Calculated properties

Crystal & Symmetry & Method & Result \\
\hline
CsNiGaF$_6$ & #149 & r2SCAN+U & shortest Ga–F bond length 1.90 Å; shortest Ni–F bond length 2.02 Å; shortest Cs–F bond length 2.97 Å \\
SrLaAgTeSe$_2$ & #63 & r2SCAN with spin–orbit coupling & valence-band spin splitting Δ$_v$ 0.00 meV; valence-band linear Rashba/Dresselhaus spin-splitting coefficient 0.00 eV Å; conduction-electron spin splitting 0.00 meV; conduction band spin splitting parameter α$_c$ 0.00 eV Å \\
Tl$_3$Y$_2$AcTe$_6$ & #12 & r2SCAN+rVV10 & normalized first moment of the occupied Ac 5f projected density of states about the VBM -3.42 eV; Te 5s orbital occupancy per atom 1.7; normalized first moment of the occupied Te 5s projected density of states about the VBM -10.95 eV; Te 5p orbital occupancy per atom 4.5; normalized first moment of the occupied Te 5p projected density of states about the VBM -2.45 eV \\
Zn2SiO4 & Pbca & r2SCAN & Zn 3d orbital occupancy per atom 9.9; normalized first moment of the occupied Zn 3d projected density of states about the VBM -4.08 eV; Si 3p orbital occupancy per atom 0.9; normalized first moment of the occupied Si 3p projected density of states about the VBM -4.29 eV; O 2p orbital occupancy per atom 5.3; normalized first moment of the occupied O 2p projected density of states about the VBM -2.81 eV \\